BaSrCaFeO6 (space group #216) by r²SCAN+U -> C11 235 GPa, C12 62.8 GPa, C44 40.6 GPa
Ba2AuZn3Sn4 (space group #115) by r²SCAN -> mean imaginary dielectric constant ε₂ due to interband transitions at wavelengths of 800 to 2500 nm 27
SrCoF5 (space group #15) by r²SCAN+U -> hole effective mass along the b axis 2.2 m_0
Rb2CoI4 (space group P21/m) by r²SCAN+U+rVV10 -> ΘCW -13 K